Calculated properties

Task: estimate the r2SCAN meta-GGA result for the (110) surface of LuCu5 (F-43m) (ending in half a plane of Cu over LuCu3).
Answer: workfunction 4.17 eV

Task: estimate the r2SCAN with HSE06 band edges result for a vacant O site in CuMgO4V (#63) (site 8g at 0.25 0.02 0.25, in the growth that favours it most) (remark: further charges may be stable).
Answer: defect formation energy at the valence band maximum (q = +2) 0.58 eV, defect formation energy at the valence band maximum (q = +1) 2.12 eV and defect formation energy at the valence band maximum (q = 0) 3.53 eV

Q: What does r2SCAN meta-GGA give for the (010) surface of Sr5Mo2N7 (P-1) (ending in Sr over N and N, from the bulk band edges)?
A: The VBM depth below vacuum is 1.81 eV.

Task: estimate the r2SCAN with HSE06 band edges result for Mg replacing Pr in Pr2(HPO3)3·H2O (#14) (site 4e at 0.32 0.08 0.27) (remark: further charges may be stable).
Answer: zero-phonon line (ZPL) for electron capture at q = 0 5.67 eV, Franck–Condon relaxation energy on electron trapping by the 0 charge state 1.75 eV, avg. phonon energy (e⁻ capture at q = 0) 92 meV, classical barrier for electron capture by multiphonon emission at a center of charge 0 2.19 eV, PL band maximum ħω_max for radiative capture of a CBM electron in charge state 0 3.92 eV and emission linewidth at 300 K for electron capture by the 0 charge state 0.97 eV

Q: What does r2SCAN+rVV10 with HSE06 band edges give for Sb on Te's site in InGeTe3 (P-31m) (remark: further charges may be stable)?
A: The emission linewidth at 300 K for electron capture by the 0 charge state is 0.19 eV.

Q: What does r2SCAN meta-GGA give for a (100)-oriented surface of LaO9Ta3 (#12) (terminated by half a plane of O over 2 O and Ta, from the bulk band edges)?
A: The electron affinity is 4.33 eV.

Task: estimate the r2SCAN meta-GGA result for a configurationally random alloy of (LaxGd1−x)2O3 (x = 0.125) (#164).
Answer: energy of mixing 6.1 meV/atom, solid-solution interaction parameter W 0.139 eV per shared site, ρ_calc 8.22 g/cm3 and excess volume over the linear Vegard interpolation between end members 0.0 %

Q: What does HSE06 hybrid DFT give for Co interstitial migration in diamond-cubic carbon (#227) (neutral, unpaired electrons: 1)?
A: The three-dimensional migration energy is 0.52 eV.

Task: estimate the r2SCAN+rVV10 result for a (001)-oriented surface of CdHg3S4 (#121) (terminated by half a plane of Hg over 2 S).
Answer: outward relaxation of surface Hg atoms relative to the slab center -1.20 Å

Task: estimate the r2SCAN with HSE06 band edges result for Pm replacing Ga in chalcopyrite AlGaP2 (in the growth that favours it most).
Answer: defect formation energy with EF halfway between the VBM and CBM 2.45 eV

Q: What does r2SCAN+rVV10 give for a (100)-oriented surface of BiSnZr (#129) (terminated by BiSnZr over BiSnZr)?
A: The outward relaxation of surface Zr atoms relative to the slab center is -0.19 Å, the outward relaxation of surface Sn atoms relative to the slab center is 0.20 Å and the outward relaxation of surface Bi atoms relative to the slab center is -0.08 Å.

Task: estimate the r2SCAN with HSE06 band edges result for N replacing O in zirconium titanate (ZrTiO4) (#13) (site 4g at 0.26 0.44 0.99, in the growth that favours it most) (remark: further charges may be stable).
Answer: defect formation energy with EF halfway between the VBM and CBM 1.98 eV

Task: estimate the r2SCAN+rVV10 with HSE06 band edges result for F on Se's site in Na3Tm2InSe6 (C2/m) (site 8j at 0.24 0.34 0.73).
Answer: number of unpaired electrons in the +1 charge state 0.00, number of unpaired electrons in the 0 charge state 1 and number of unpaired electrons in the -1 charge state 0.00

Q: What does r2SCAN meta-GGA give for Sr4RhO6 (R-3c)?
A: The energy above the convex hull is 0.0 meV/atom, the E_coh per atom is 5.21 eV/atom and the ρ_calc is 5.64 g/cm3.

Task: estimate the r2SCAN+rVV10 result for a configurationally random alloy of Sb2S2.688Se0.312 (#62).
Answer: formation energy from the elements -0.31 eV/atom

Task: estimate the r2SCAN meta-GGA result for a (10-10)-oriented surface of Cu2GeS4Sr (#154) (terminated by S over S and Sr, from the bulk band edges).
Answer: electron affinity 3.42 eV

Q: What does r2SCAN meta-GGA give for a (001)-oriented surface of Cu4K2Se9Y4 (#12) (terminated by Se over Y, Se and Cu, from the bulk band edges)?
A: The electron affinity is 3.56 eV.

Q: What does HSE06 hybrid DFT give for the (010) surface of CsN3O4 (Pca21) (ending in O over N, from the bulk band edges)?
A: The VBM depth below vacuum is 7.81 eV.

Q: What does r2SCAN meta-GGA give for a (01-12)-oriented surface of Chevrel phase HoMo6Se8 (terminated by Se over Se and Mo)?
A: The workfunction is 5.10 eV.

Q: What does HSE06 hybrid DFT give for a Sn antisite on the In site in In4O12Sn3 (#1) (site 1a at 0.53 0.29 0.18) (remark: further charges may be stable)?
A: The ε(+/0) − Ev is 2.75 eV and the Ec − ε(+/0) is 0.00 eV.

Task: estimate the HSE06 hybrid DFT result for La on Ba's site in BaSr2O3 (P-3m1) (remark: further charges may be stable).
Answer: ε(+/0) − Ev 4.14 eV and Ec − ε(+/0) 0.01 eV

Q: What does r2SCAN with HSE06 band edges give for a vacant H site in calcium dodecahydro-closo-dodecaborate (CaB12H12) (#15) (site 8f at 0.23 0.46 0.4, in equilibrium with the phases into which the crystal would decompose) (remark: further charges may be stable)?
A: The defect formation energy at the valence band maximum (q = +1) is -0.91 eV, the defect formation energy at the valence band maximum (q = 0) is 1.70 eV and the defect formation energy at the valence band maximum (q = -1) is 6.71 eV.

Task: estimate the r2SCAN meta-GGA result for a (110)-oriented surface of CrB-type CoTh (terminated by Th over Co).
Answer: average surface stress (fxx + fyy)/2 (positive in tension) 1.5 N/m

Q: What does r2SCAN+rVV10 give for a configurationally random alloy of Sr3Si0.25Ge0.75O (#62)?
A: The cell volume per atom is 25.4 Å³ per atom.